[TASK] Cs2SeS (space group P21/c, No. 14): calculated excess of the least direct gap over the band gap in TASK = 0.05 eV